We ran rev-vdW-DF2 on Ge2SeS (Pmc2_1) and found that its average volume per atom is 22 Å3/atom.
When niobium substituting for tungsten (site 2 of 4) in W4SeTe7 (P3m1) (1 in 12) is calculated with rVV10, the substitutional energy is -1.1 eV.
We ran PBE on NbSb2O3 (P4/mmm) and found that its average volume per atom is 16 Å3/atom.
We ran PBEsol on a (0001) surface slab of Sn2Hf (about 13 Å thick, with Sb for the outermost Sn) and found that its average nearest-neighbor distance is 2.936 Å, its thickness d from the bottommost to the topmost atom is 10.43 Å and its distance from a substituted site to the nearest host atom in the film is 3.032 Å.